Within PBE, O4SZn2 (P2/c) ((001) plane strained biaxially by +1.5%) is found to have a hole mass (harmonic mean over directions) of 0.681 m_e.
sodium indate (R-3m) was studied in GLLB-SC (remark: doubtful), where its hole mass (harmonic mean over directions) equals 2.331 m_e.
Within r²SCAN, cubic barium titanate (Pm-3m) is found to have a hole mass (harmonic mean over directions) of 1.151 m_e.
Within revPBE, Al6GaP7 (R3m) is found to have a hole mass (harmonic mean over directions) of 0.349 m_e.
ordered Sr0.5Ca0.5ZrO3 (P4/mmm) was studied in PBE (remark: doubtful), where its hole mass (harmonic mean over directions) equals 1.264 m_e.
GeN3O2Y3 (Fmm2) ((001) plane strained biaxially by +1.5%) was studied in r²SCAN, where its hole mass (harmonic mean over directions) equals 1.010 m_e, its energy relative to the unstrained cell equals 5.420 meV/atom and its mean in-plane stress, positive in tension equals 4.742 GPa.
Within LAK, Ge4PbSe2Te3 (Cm) is found to have a hole mass (harmonic mean over directions) of 0.068 m_e.
silver(III) oxide (Fdd2) (under uniaxial strain of -1.5% in the [001] direction, other dimensions fixed) was studied in PBE (remark: doubtful), where its hole mass (harmonic mean over directions) equals 3.016 m_e.
ordered In0.25Ga0.375Al0.375N (Pm) ((100) plane strained biaxially by -0.5%) was studied in PBEsol (remark: doubtful), where its hole mass (harmonic mean over directions) equals 0.542 m_e.
BaF2I2Mg (Cm) was studied in PBE (remark: doubtful), where its hole mass (harmonic mean over directions) equals 1.105 m_e.
AlInO3 (R3c) was studied in PBE, where its hole mass (harmonic mean over directions) equals 2.648 m_e.
Within GLLB-SC, Bi3GeSbTe7 (P3m1) is found to have a hole mass (harmonic mean over directions) of 0.110 m_e.
titanium dioxide (P42/nmc) (fixed HfO2 cell) was studied in LDA+U, where its hole mass (harmonic mean over directions) equals 1.215 m_e. In the lab, unstrained TiO2 (anatase, I41/amd) shows a hole mass of 0.8 m_e (298 K).
ordered Mg0.25Hg0.25Zn0.5Te (P-4m2) (-0.75% uniaxial deformation along [100]) was studied in PBE, where its hole mass (harmonic mean over directions) equals 0.168 m_e, its energy relative to the unstrained cell equals 0.265 meV/atom and its uniaxial stress, positive in tension equals -0.352 GPa.
La3YSc4O12 (Im-3m) was studied in LDA, where its hole mass (harmonic mean over directions) equals 0.704 m_e.
Within PBEsol, ordered Mg0.4Zn0.6O (Imm2) (remark: doubtful) is found to have a hole mass (harmonic mean over directions) of 0.759 m_e.